First-principles data

According to MS-PBEl, a (10-11) slab of hexagonal yttrium disilicide (10.4 Å thick layer) (remark: doubtful: it includes the strain energy of another functional's geometry) has a surface energy of 0.5 J/m2.
At the GGA-PBEsol level, Bi(Te)^{×} in tetragonal La2BiSbTe2 (#115) (pure-element reservoirs, 24-atom supercell) shows a formation energy of 1.9 eV.
According to M05-2X, Hg substituting for Al in SrGaAlS4 (P4/nbm) (1 in 4) has a computed widest gap near the Fermi level of 3.956 eV, a computed gap between filled and empty levels of 0.000 eV, a net spin moment of the cell of 1 μB and a largest spin moment on one atom of 0.153 μB.
According to HSE, Y(In) (11-fold site) in trigonal Pd2In3 (#164) (on 1 of 18 sublattice sites) has a density of states within about 0.4 eV of the Fermi level of 0.256 states/eV per atom.